{"formula": "amorphous mixed oxide of indium, gallium and zinc in the atomic proportions 4:2:3", "case": "O atom (bonded to 2 In and 2 Zn at 1.96 to 2.12 Å), pristine structure from quench run 4", "xc": "DFT (r2SCAN)", "remark": "such values missed their lab check; a learned potential made the glass", "quadrupole coupling C_Q of ¹⁷O [MHz]": -1.61, "field-gradient asymmetry η": 0.87}
{"formula": "amorphous mixed oxide of indium, gallium and zinc in the atomic proportions 2:1:1", "case": "O atom (bonded to 3 In and 1 Ga at 1.90 to 2.32 Å), pristine structure from quench run 5", "xc": "LAK on r2SCAN geometries", "remark": "such values missed their lab check; a learned potential made the glass; the sign means little, as η is near 1", "quadrupole coupling C_Q of ¹⁷O [MHz]": -1.46}
{"formula": "amorphous InGaZnO4 quenched at 270 K/ps", "case": "O atom (bonded to 1 In, 1 Ga and 2 Zn; 2.97 Å from the defect) at interstitial H (charge -1; as H on metal; nearest metals Ga at 1.7 Å, In at 2.3 Å, Ga at 2.5 Å, Ga at 2.6 Å and Zn at 3.1 Å)", "xc": "LAK on r2SCAN geometries", "remark": "such values missed their lab check; a learned potential made the glass; usually not the lowest form at this charge", "quadrupole coupling C_Q of ¹⁷O [MHz]": 2.17}
{"formula": "amorphous In2O3", "case": "O atom (bonded to 3 In; 3.10 Å from the defect) at an O vacancy (charge 0; the missing O was bonded to 3 In; nearest metals In at 1.7 Å, In at 2.0 Å, In at 2.6 Å, In at 3.8 Å and In at 3.8 Å)", "xc": "LAK on r2SCAN geometries", "remark": "such values missed their lab check; a learned potential made the glass; it may ionize in a larger cell", "quadrupole coupling C_Q of ¹⁷O [MHz]": 4.09}